adsorbed I atom on I-precovered Ir(111), precoverage 5.8 × 10¹⁴ cm⁻², simulation cell of 1.03 nm² in the surface plane by rev-vdW-DF2 => smallest bond length between I of the adsorbate and Ir of the surface 2.67 Å